{"formula": "aqueous cleavage of the Si-C bond of Si(OH)3-C2H5 (a cluster model of a low-k film, as made or after a plasma) by water", "case": "neat H₂O, 3 added explicit H₂O, direct route other than the lowest-lying one located, no intermediate adduct", "xc": "DLPNO-CCSD(T)/CBS//B3LYP-D4 plus ωB97M-V/SMD solvation", "remark": "this method missed its lab check", "Gibbs free energy barrier at 25 °C (largest rise from the reactants or any preceding minimum) [kJ/mol]": 218.9}
{"formula": "ZrNi2Si2", "sg": "#139", "case": "(101)-oriented single crystal, current direction [010], completely diffuse boundary scattering at the surfaces", "xc": "r2SCAN + a Boltzmann size-effect model", "remark": "not checked against measurements; its bulk resistivity comes from a calculation that missed its lab check", "resistivity of a 5 nm wide square wire at 295 K [μΩ cm]": 45.0, "resistivity of a 10 nm wide square wire at 295 K [μΩ cm]": 30.0, "resistivity of a 20 nm wide square wire at 295 K [μΩ cm]": 22.5}
{"formula": "reaction WO(g) → W(g) + O(g)", "xc": "r2SCAN-D4//ωB97X-D3(BJ)", "remark": "not checked against measurements; includes a large, rough spin-orbit shift; a ground state's spin is unsure", "bond strength (BDE, 0 K) [eV]": 6.93}
{"formula": "an O vacancy with added 2 H near the interface of amorphous Al2O3 on amorphous InGa3Zn2O8", "case": "5.2 Å into the amorphous Al2O3 from interface 1", "xc": "HISS", "remark": "one site in one model; a lower structure may be missing; the passivant doesn't stay bonded at the defect; not checked against measurements", "energy required to remove 2 H as free atoms, with EF at the VBM of amorphous InGa3Zn2O8 [eV]": 11.76, "total energy gain from adding 2 free H atoms, with the Fermi level in the middle of the gap of amorphous InGa3Zn2O8 [eV]": 7.95}
{"formula": "glassy InGaZnO4", "case": "O atom (bonded to 1 In and 2 Zn; 3.60 Å from the defect) at interstitial H (charge +1; as a hydroxyl; nearest metals Zn at 2.4 Å, In at 2.7 Å, In at 2.9 Å, Zn at 2.9 Å and In at 2.9 Å)", "xc": "DFT (r2SCAN)", "remark": "not checked against measurements; a learned potential made the glass; includes a lasting rearrangement of the glass; without the cell's charged background, about 0.2 eV higher per unit of positive charge; with the core hole its sign may differ", "initial-state ΔBE(O 1s) vs. the O mean in the defect-free film [eV]": -0.70, "change in the atom's initial-state O 1s binding energy on introducing the defect [eV]": -0.01}
{"formula": "hydroxylated m-HfO2(-111) with terminal and bridging OH coverages of 2.3 and 2.3 nm⁻²", "case": "surface Hf atom (bonded to 6 O, and to N of the adsorbate; 1.8 Å below the adsorbate-free surface's top heavy atom) beside intact adsorbed benzotriazole, adsorbed at an areal density of 0.76/nm²", "xc": "PBEsol ΔSCF on r2SCAN+rVV10 geometries", "remark": "its lab check passed, but had no case like this; less sure for a transition metal in a compound", "Hf 4f7/2 core-level shift with respect to the substrate line [eV]": 0.10}
{"formula": "Pt", "sg": "#225", "case": "type-B ledge (close-packed, with a triangular microfacet as its riser) on the (111)-oriented surface, obtained from the unreconstructed stepped (775) surface with single-layer steps and 15.2 Å terraces", "xc": "LDA on rescaled PBEsol geometries", "remark": "the same calculation in r2SCAN+rVV10 missed its lab check", "step formation energy E_step per unit cell along the step [meV]": 303, "step energy per unit length [meV/Å]": 110.0}
{"formula": "unsupported (001) slab of rutile GeO2 (space group P42/mnm) containing 13 cation layers", "case": "no adsorbates", "xc": "r2SCAN+rVV10", "remark": "not checked against measurements", "diagonal component of the surface stress tensor along the 4.40 Å cell edge (tension positive) [N/m]": 5.02, "surface stress perpendicular to the 4.40 Å cell edge (tensile positive) [N/m]": 5.02, "absolute in-plane shear surface stress parallel to the 4.40 Å cell edge [N/m]": 7.05}
{"formula": "first intermediate in the aqueous cleavage of the Si-O bond of Si(OH)2F-OSi(OH)3 (a cluster model of SiO2) by water (helped by acetic acid)", "case": "3 further explicit waters, etchant at 1 mol/L, associative path; at this point: adduct", "xc": "ωB97M-V/SMD//B3LYP-D4", "WBI of the Si–O bond to the leaving group": 0.69, "q_IAO(central Si) [e]": 1.94, "IAO atomic charge on the departing O atom [e]": -1.03}
{"formula": "2H-MoS2", "sg": "#194", "case": "defect pair of a Cl-on-S substitution and H in an interstitial position, 2H polytype, at the measured lattice, charge 0, atom: Mo with 1 H at 1.62 Å and 5 S at 2.38 to 2.39 Å, 1.6 Å from the defect", "xc": "HSE06 ΔSCF on r2SCAN geometries", "remark": "such values missed their lab check, which had only other elements", "Mo 3d binding energy shift with respect to the pristine bulk [eV]": -0.64}
{"formula": "w-AlN:La with La at 33.3% of cation sites", "case": "single-domain (0001) epitaxial film, +3% biaxial strain, alloy modeled by one Al32La16N48 SQS", "xc": "DFT (r2SCAN)", "remark": "the same calculation in r2SCAN+rVV10 missed its lab check", "piezoelectric charge constant d33,f of a clamped film, perpendicular to the film plane [pm/V]": 6.98}
{"formula": "CaF2", "sg": "Fm-3m", "case": "O on F's site next to interstitial H, in its lowest form at each charge", "xc": "hybrid DFT (HSE06)", "remark": "not checked against measurements", "lowest principal elastic dipole moment at charge 0 (positive sign: defect expands the lattice) [eV]": 0.6, "middle principal value of the elastic dipole tensor Pij at q = 0 (positive = expands the crystal) [eV]": 3.0, "largest principal value of the elastic dipole tensor in charge state 0 (positive for lattice expansion) [eV]": 3.0}